Computed values

1. W3Cr5 intermetallic (Cmm2, #35): GGA-PBEsol average volume per atom 13.1 Å3/atom
2. La2ScAlO6 (lanthanum scandium aluminum oxide) (R-3, #148): SevenNet-0 (machine-learned potential) (remark: without LO-TO splitting) maximum zone-center phonon frequency (no LO-TO splitting) 686 cm^-1